First-principles data

orthorhombic LiIr$_{3}$ (space group Imm2, no. 44), monocrystalline with (001) top facet, current flow in the plane of that facet and normal to [100], zero surface specularity by r2SCAN + a Boltzmann size-effect model (remark: not checked against measurements; its bulk resistivity comes from a calculation that missed its lab check) -> thin-film resistivity at 295 K (5 nm thick) 32.3 μΩ cm, thin-film resistivity at 295 K (10 nm thick) 27.6 μΩ cm, thin-film resistivity at 295 K (20 nm thick) 25.1 μΩ cm